At the HISS level, a sulfur–vacancy defect pair (S$_{\mathrm{O}}$–V$_{\mathrm{O}}$) in alpha-quartz SiO$_{2}$ (total magnetization (μB): 1 for q = +1, 0 for q = 0, metastable minimum for q = +1) (remark: one charge is never the lowest (negative U); such values missed their lab check) shows a vertical emission energy for radiative capture of an electron by the defect in charge state +1 of 5.51 eV, a vertical optical transition energy for electron ionization at q = 0 of 7.78 eV, a vertical emission energy for recombination of a valence band hole with the defect in charge state 0 of 1.19 eV and a vertical optical ionization energy, hole to the valence band, initial charge state +1 of 3.46 eV.